DFT results

- V3WRu2 (space group Cmmm), (0 1 0) face, film 19.1 angstroms in thickness: r²SCAN+SOC workfunction 4.80 eV
- Zr4I4Br3Cl (space group P1): r²SCAN+D3(BJ)-ATM (remark: doubtful) electron band mass 0.90 m_0
- ScTl2BiS4 (space group P2/m), Ge substitutional on Bi (Ge_Bi), substituted fraction x = 1/4: LDA (remark: doubtful: it includes the strain energy of another functional's geometry) ΔE_sub 0.59 eV
- TaNbC2 (space group I41/amd), (0 0 1) face, film 11.1 angstroms in thickness: HSE06 near-Fermi-level density of states (DOS, window half-width ≈ 0.2 eV) 0.280 states/eV per atom